DFT results

| crystal | symmetry | system | method | remark | result |
|---|---|---|---|---|---|
| Cu4Ti3 | I4/mmm | -1% biaxial strain in the (001) plane | EAM (force field) | doubtful: it relaxed to a cell whose proportions differ from the given one's by over 8% | ΔE vs. the undeformed cell 0.627 meV atom⁻¹; mean biaxial stress (tension positive) -0.694 GPa |
| SrCa2F6 | P-31m | -0.8% biaxial strain in the (0001) plane | GGA-PBEsol | - | ΔE vs. the undeformed cell 0.457 meV atom⁻¹; mean biaxial stress (tension positive) -0.548 GPa |
| NiAs-type magnesium telluride | - | -1.5% biaxial strain in the (11-20) plane | AM05 | - | ΔE vs. the undeformed cell 3.329 meV atom⁻¹; mean biaxial stress (tension positive) -1.369 GPa |
| K2SeS | P63mc | +4.5% biaxial strain in the (0001) plane | r2SCAN+D3(BJ)-ATM | - | ΔE vs. the undeformed cell 18.20 meV atom⁻¹; mean biaxial stress (tension positive) 1.943 GPa |
| GaInN2 | R-3m | +0.8% biaxial strain in the (10-10) plane | PET-OMAD-S (machine-learned potential) | - | ΔE vs. the undeformed cell 1.430 meV atom⁻¹; mean biaxial stress (tension positive) 2.598 GPa |
| hafnium(IV) nitride | C2/m | -2.25% biaxial strain in the (001) plane, other dimensions held | r²SCAN | - | ΔE vs. the undeformed cell 21.53 meV atom⁻¹; mean biaxial stress (tension positive) -12.28 GPa |
| In4AsPSb2 | Cm | +1.2% shear strain between [010] and [100] | optB88-vdW | - | ΔE vs. the undeformed cell 0.239 meV atom⁻¹; τ 0.198 GPa |
| lanthanum tantalate | Cmc21 | +3% biaxial strain in the (100) plane | rev-vdW-DF2 | - | ΔE vs. the undeformed cell 14.47 meV atom⁻¹; mean biaxial stress (tension positive) 5.852 GPa |
| Mg3CdTeS3 | R3m | +0.5% uniaxial strain along [11-20] | r²SCAN | - | ΔE vs. the undeformed cell 0.100 meV atom⁻¹; longitudinal stress in uniaxial tension (+) or compression (−) 0.247 GPa |
| In2ScYN4 | I-4m2 | +4.5% biaxial strain in the (001) plane | GGA-PBEsol | - | ΔE vs. the undeformed cell 36.94 meV atom⁻¹; mean biaxial stress (tension positive) 9.394 GPa |
| Ga4C3 | R-3m | +1.6% biaxial strain in the (0001) plane | r²SCAN | - | ΔE vs. the undeformed cell 7.853 meV atom⁻¹; mean biaxial stress (tension positive) 6.179 GPa |
| rock-salt calcia | - | -1% biaxial strain in the (110) plane | rigid-ion Morse (force field) | - | ΔE vs. the undeformed cell 1.914 meV atom⁻¹; mean biaxial stress (tension positive) -2.292 GPa |
| YLaO4 | P1 | +1.5% biaxial strain in the (010) plane | r²SCAN | - | ΔE vs. the undeformed cell 3.649 meV atom⁻¹; mean biaxial stress (tension positive) 2.701 GPa |
| InAlN2 | P3m1 | -1% biaxial strain in the (11-20) plane | GGA-PBEsol | - | ΔE vs. the undeformed cell 2.564 meV atom⁻¹; mean biaxial stress (tension positive) -3.123 GPa |
| AlScCu2Se4 | I-42m | +1.5% biaxial strain in the (001) plane | PET-MAD-S 1.6 (machine-learned potential) | - | ΔE vs. the undeformed cell 1.919 meV atom⁻¹; mean biaxial stress (tension positive) 0.891 GPa |
| CuMgKS2 | P2/c | +3% shear strain between [001] and [010] | GGA-PBEsol | - | ΔE vs. the undeformed cell 1.037 meV atom⁻¹; τ 0.482 GPa |
| Al3CuFe2 | P4/mmm | -0.75% uniaxial strain along [110] | PET-OMat-S (machine-learned potential) | - | ΔE vs. the undeformed cell 0.519 meV atom⁻¹; longitudinal stress in uniaxial tension (+) or compression (−) -1.780 GPa |
| PtTaSe3Te | Cm | -3.6% biaxial strain in the (100) plane, other dimensions held | r2SCAN+D3(BJ) | - | ΔE vs. the undeformed cell 30.23 meV atom⁻¹; mean biaxial stress (tension positive) -6.272 GPa |
| ZrTlLiF6 | P312 | +3% biaxial strain in the (0001) plane | BEEF-vdW | - | ΔE vs. the undeformed cell 4.118 meV atom⁻¹; mean biaxial stress (tension positive) 1.353 GPa |
| Cs2AgBiBr6 | Fm-3m | +1.5% biaxial strain in the (001) plane | LAK | - | ΔE vs. the undeformed cell 2.057 meV atom⁻¹; mean biaxial stress (tension positive) 0.597 GPa |
| AlBN2 | R3m | +2% biaxial strain in the (0001) plane | GGA-PBEsol | - | ΔE vs. the undeformed cell 11.04 meV atom⁻¹; mean biaxial stress (tension positive) 10.62 GPa |
| CdRbSbBr3Cl3 | P1 | +0.8% uniaxial strain along [100] | r²SCAN | - | ΔE vs. the undeformed cell 0.093 meV atom⁻¹; longitudinal stress in uniaxial tension (+) or compression (−) 0.101 GPa |
| BiMgSbF12 | P1 | +1.5% biaxial strain in the (001) plane | r2SCAN+D3(BJ) | - | ΔE vs. the undeformed cell 1.081 meV atom⁻¹; mean biaxial stress (tension positive) 0.854 GPa |
| ZnAg2 | I4/mmm | -1.2% biaxial strain in the (100) plane | HSE06 | doubtful | ΔE vs. the undeformed cell 1.056 meV atom⁻¹ |
| cubic boron arsenide | F-43m | -1% biaxial strain in the (110) plane | GFN1-xTB (tight binding) | - | ΔE vs. the undeformed cell 3.201 meV atom⁻¹; mean biaxial stress (tension positive) -3.976 GPa |
| InLaF6 | Fm-3m | -1% biaxial strain in the (001) plane | r²SCAN | - | ΔE vs. the undeformed cell 2.827 meV atom⁻¹; mean biaxial stress (tension positive) -2.178 GPa |
| Sc4Ba3O9 | R-3 | +4.5% biaxial strain in the (11-20) plane, other dimensions held | r2SCAN+rVV10 | - | ΔE vs. the undeformed cell 53.38 meV atom⁻¹; mean biaxial stress (tension positive) 12.01 GPa |
| lithium nitride | Pm-3m | -2% uniaxial strain along [001] | vdW-DF-cx | - | ΔE vs. the undeformed cell 2.123 meV atom⁻¹; longitudinal stress in uniaxial tension (+) or compression (−) -2.283 GPa |
| ScGaAlN3 | Imm2 | -2% biaxial strain in the (001) plane | r²SCAN | - | ΔE vs. the undeformed cell 13.93 meV atom⁻¹; mean biaxial stress (tension positive) -11.55 GPa |
| YLaRbKTe4 | P2/m | -0.8% biaxial strain in the (001) plane | SOGGA | - | ΔE vs. the undeformed cell 0.815 meV atom⁻¹; mean biaxial stress (tension positive) -0.428 GPa |
| Nb5Mo | Cmmm | -3.6% uniaxial strain along [010], other dimensions held | MACE-MPA-0 (machine-learned potential) | - | ΔE vs. the undeformed cell 18.29 meV atom⁻¹; longitudinal stress in uniaxial tension (+) or compression (−) -9.723 GPa |
| galena (lead sulphide) | - | -2% biaxial strain in the (111) plane | r²SCAN | - | ΔE vs. the undeformed cell 5.755 meV atom⁻¹; mean biaxial stress (tension positive) -1.756 GPa |